DFT results

crystal; case; theory; remark; result
bare amorphous InGaZnO4; "surface Zn atom (bonded to 3 O, and to Cl of the adsorbate; 1.7 Å below the adsorbate-free surface's top heavy atom) beside intact adsorbed HfCl4, coverage 0.86 per nm²"; PBEsol ΔSCF on r²SCAN+rVV10 geometries; "its lab check passed, but had no case like this; one small patch, and a learned potential made the glass"; zinc 2p3/2 core-electron binding energy shift (ΔCEBE) from the same level in the substrate 0.55 eV
hydroxylated w-ZnO(0001) with a bridging OH coverage of 5.6 nm⁻²; "surface Zn atom (bonded to 4 O; 1.2 Å below the adsorbate-free surface's top heavy atom; one of 3 alike) beside the adsorbed product of the step O-H* + WF6 → O-WF5* + HF, coverage 0.92 per nm²"; r²SCAN ΔSCF on r²SCAN+rVV10 geometries; "its lab check passed, but had no case like this; the slab has an unscreened polarization field; the slab's own field lowers the top's lines by roughly 0.2 eV against the substrate's; the product may have lower forms"; "zinc 2p3/2 core-electron binding energy shift (ΔCEBE) from the same level in the substrate 0.55 eV; initial-state component of the Zn 2p3/2 binding energy shift with respect to the substrate line 0.27 eV"